First-principles data

According to HSE06 on r2SCAN geometries, SrTiO3 in the cubic Pm-3m structure with 2.08% of the O atoms replaced by H (1.0×10²¹ cm⁻³) (periodic charge-neutral doping, pristine r2SCAN lattice constants, SOC not included) (remark: not checked against measurements) has a number of free electrons per dopant of 1 and a computed band gap of the undoped host of 3.306 eV.
At the LAK on r2SCAN geometries level, anatase TiO2 (I41/amd) with Cl on 1.56% of the O sites (9.1×10²⁰ cm⁻³) (periodic array of neutral dopants, at the undoped r2SCAN lattice, site symmetry m, no spin-orbit coupling) (remark: not checked against measurements; another form is close in energy, and other methods may prefer it) shows a number of free electrons per dopant of 1.
According to r2SCAN, heavily doped β-Ga2O3 (C2/m) in which Nb occupies 1.67% of the Ga positions (N_Nb = 6.3×10²⁰ cm⁻³) (neutral dopants periodically arranged on C_s sites with 6-fold oxygen coordination, undoped lattice constants from r2SCAN, SOC omitted) (remark: not checked against measurements; one dopant per cell can't show mixed charge states; dopant states pin the Fermi level, so the carrier count is an estimate) has a number of free electrons per dopant of 0.84.
According to TASK on r2SCAN geometries, ZnO (P63mc) with Bi on 6.25% of the Zn sites (2.6×10²¹ cm⁻³) (periodic array of neutral dopants, at the undoped r2SCAN lattice, no spin-orbit coupling) (remark: not checked against measurements; one dopant per cell can't show mixed charge states) has a number of free electrons per dopant of 1.
At the LAK on r2SCAN geometries level, β-Ga2O3:Ta (C2/m) with [Ta] = 1.6×10²¹ cm⁻³ (4.17% of the Ga sites) (neutral dopants periodically arranged on C_s sites with 6-fold oxygen coordination, undoped lattice constants from r2SCAN, SOC omitted) (remark: not checked against measurements; one dopant per cell can't show mixed charge states) shows a number of free electrons per dopant of 1.
At the r2SCAN on r2SCAN+rVV10 geometries level, 2H-WS2 (P63/mmc) with 6.25% of the S atoms replaced by Cl (2.3×10²¹ cm⁻³) (bulk, supercell with neutral dopants, fixed undoped r2SCAN+rVV10 lattice, Wyckoff site symmetry 3m, spin-orbit coupling omitted) (remark: not checked against measurements; another form is close in energy, and other methods may prefer it; one dopant per cell can't show mixed charge states) shows a number of free electrons per dopant of 1.
According to HSE06 on r2SCAN geometries, BN in the cubic F-43m structure with 6.25% of the B atoms replaced by Si (5.3×10²¹ cm⁻³) (periodic charge-neutral doping, pristine r2SCAN lattice constants, SOC not included) (remark: not checked against measurements) has a number of free electrons per dopant of 1 and a computed band gap of the undoped host of 5.787 eV.
At the TASK on r2SCAN geometries level, heavily iodine-doped SnO2 (P42/mnm) with 1.04% oxygen-site substitution (5.7×10²⁰ cm⁻³) (supercell with periodic neutral dopants, lattice constants from r2SCAN for the undoped host, m site, no spin-orbit) (remark: not checked against measurements; another form is close in energy, and other methods may prefer it) shows a number of free electrons per dopant of 1.
According to TASK on r2SCAN geometries, wurtzite CdSe (P63mc) with Al on 2.78% of the Cd sites (4.9×10²⁰ cm⁻³) (periodic array of neutral dopants, at the undoped r2SCAN+rVV10 lattice, no spin-orbit coupling) (remark: not checked against measurements) has a number of free electrons per dopant of 1.
According to r2SCAN, In2O3 (Ia-3) with I on 1.04% of the O sites (4.8×10²⁰ cm⁻³) (periodic array of neutral dopants, at the undoped r2SCAN lattice, no spin-orbit coupling) (remark: not checked against measurements) has a number of free electrons per dopant of 1.
At the HSE06 on r2SCAN geometries level, MgZnO2 (Pmc21) with Ta on 6.25% of the Mg sites (1.3×10²¹ cm⁻³) (ordered alloy, periodic array of neutral dopants, at the undoped r2SCAN lattice, site symmetry 1, no spin-orbit coupling) (remark: not checked against measurements; another form is close in energy, and other methods may prefer it; one dopant per cell can't show mixed charge states) shows a number of free electrons per dopant of 1.
At the HSE06 on r2SCAN geometries level, MgZnO2:Sb (space group Pmc2₁) with Sb substituting 6.25% of Mg, [Sb_Mg] = 1.3×10²¹ cm⁻³ (ordered alloy, periodic neutral dopants, undoped r2SCAN lattice, site symmetry m, no SOC) (remark: not checked against measurements; another form is close in energy, and other methods may prefer it; one dopant per cell can't show mixed charge states) shows a number of free electrons per dopant of 1.
According to LAK on r2SCAN geometries, ZnO (P63mc) with La on 1.39% of the Zn sites (5.9×10²⁰ cm⁻³) (periodic array of neutral dopants, at the undoped r2SCAN lattice, no spin-orbit coupling) (remark: not checked against measurements) has a number of free electrons per dopant of 1.